{"formula": "Ga3V3N8", "sg": "No. 174", "case": "(0001)-plane biaxial strain: +2%", "xc": "DFT (PBEsol)", "(0001) out-of-plane strain [%]": -1.383}
{"formula": "AuSn2Sb2", "sg": "No. 41", "case": "(001)-plane biaxial strain: +1%", "xc": "DFT (PBEsol)", "maximum distance from Au to its first-shell neighbors [Å]": 2.977, "(001) out-of-plane strain [%]": -1.097}
{"formula": "ordered W0.5Mo0.5S2", "sg": "No. 187", "xc": "PBE+D3(BJ)", "enthalpy of formation [eV/atom]": -0.98}
{"formula": "AuGaO2", "sg": "No. 123", "xc": "DFT-LDA", "remark": "doubtful: the average over energy may be far from the value at the Fermi level itself, and can even change the other way", "density of states within about 0.2 eV of the Fermi energy [states/eV per atom]": 0.427}